DFT results

## monoclinic Zr2MoO7 [No. 4]
r2SCAN+rVV10 results
mass density: 4.88 g cm⁻³
ΔE vs. competing phases: 144 meV/atom
E_coh: 6.77 eV/atom

## monoclinic Cu6Tc5O16 [No. 5]
r2SCAN+U+rVV10 results
mass density: 5.00 g cm⁻³
ΔE vs. competing phases: 239 meV/atom

## CuFeHf2O6 [P-1]
r2SCAN+U results
mass density: 7.90 g cm⁻³
ΔE vs. competing phases: 71 meV/atom

## orthorhombic Ni6Pd8In [No. 65]
r2SCAN results
mass density: 10.79 g cm⁻³
ΔE vs. competing phases: 48 meV/atom
E_coh: 4.31 eV/atom
DOS at E_F: 0.93 per eV per atom

## monoclinic Y2IrSe5 [No. 8], NSP calculation
r2SCAN+rVV10 results
mass density: 6.28 g cm⁻³
E_coh: 5.08 eV/atom

## trigonal PtHfTeSe6 [No. 156]
r2SCAN+rVV10 results
mass density: 7.31 g cm⁻³
ΔE vs. competing phases: 94 meV/atom
E_coh: 4.08 eV/atom

## rhombohedral LiCa6NiMn2O12 [No. 155]
r2SCAN results
mass density: 4.05 g cm⁻³
E_coh: 5.34 eV/atom

## tetragonal CoNi2P [No. 82]
r2SCAN+rVV10 results
mass density: 8.12 g cm⁻³
ΔE vs. competing phases: 69 meV/atom
E_coh: 4.94 eV/atom
DOS at E_F: 0.55 per eV per atom